Simulation summary

Within DFT (PBEsol), HfZr2N3 (Immm) is found to have an E_form of -1.92 eV per atom.